formula & case & functional & remark & distance from the attacked Y to the leaving O [Å] & distance from the attacked Y to the molecule's O [Å] & distance from the molecule's O to the transferred H [Å] & distance from the leaving O to the transferred H [Å] \\
\hline
amorphous Y2Si2O7 & reaction Y-O + H2O → Y-OH + H-O of one molecule with one Y-O bond, at one 2.19 Å bond picked as typical, with the attacked Y bonded to 7 O, and the leaving O to 1 Si and 2 Y at angles of 108° and 141° to the bond, in the product & r²SCAN+rVV10 & a learned potential made the glass; other bonds change too; the attacked bond doesn't fully break & 2.38 & 2.43 & 2.21 & 0.98 \\